Computed values

[r2SCAN] orthorhombic TlF (Pbcm): electron effective mass = 0.40 m0
[r²SCAN+rVV10] RbFeSe2 (Immm): electron effective mass = 6.12 m0
[r²SCAN+rVV10] BaIn2Br4 (Pmmn): electron effective mass = 0.44 m0
[r²SCAN+rVV10] GaSe (C2/m): electron effective mass = 0.36 m0 [expt.: GaSe (hexagonal, P63/mmc): electron mass = 0.5 m_e (in the basal plane)]